r2SCAN meta-GGA gives vanadium (V, which isn't a vacancy) on Hf's site in monoclinic HfO2 in P21/c (net spin 1 μB at charge +2 and 0 μB at charge +1) (remark: the same atoms are lower as another defect; one charge would lose its carrier to a band; from an extrapolated curve; such values missed their lab check) a relaxation energy in charge state +2, from the equilibrium geometry of charge state +1 of 0.84 eV and a SHR in charge state +2, from the geometry of charge state +1 of 28.